Calculated properties

crystal, symmetry, method, arithmetic mean of the Voigt and Reuss shear moduli [GPa], Hill-averaged Young's modulus [GPa], highest zone-center phonon frequency of the computed cell [cm-1], mixing energy relative to TaCrN and TaRuN in the P4/nmm structure [meV atom⁻¹], Poisson's ratio from the Hill-averaged bulk and shear moduli, longitudinal sound velocity v_l (polycrystalline) [km s⁻¹]
Ta4Cr3RuN4, I4mm, PET-OMat-S (machine-learned potential), 137.3, 355.9, 570.6, 16.33, 0.296, 6.154